crystal	space group	system	theory	refractive index n at 589 nm with electron-hole interaction	expt.
α-PbO2-type GeO2	Pbcn	-1% biaxial strain in the (010) plane	HSE06+BSE	1.986	unstrained GeO2 (quartz, P3121): refractive index = 1.735
hexagonal barium oxide (BaO)	#186	-	HSE06+BSE	2.072	BaO (rock-salt, Fm-3m): refractive index = 1.98 (at 589 nm)
rhombohedral BaAl₂TiO₆	#155	-	G0W0+BSE	2.340	-